Calculated properties

Ag₅BiS₄ (silver bismuth sulfide) (space group Cmc2₁) was studied in MACE-MPA-0 (machine-learned potential), where its energy of formation equals -0.12 eV/atom.
Mn₂ZnS₃ (manganese zinc sulfide) (space group C2/c) was studied in PET-OMat-S (machine-learned potential) (remark: not the ground state), where its energy of formation equals -0.51 eV/atom.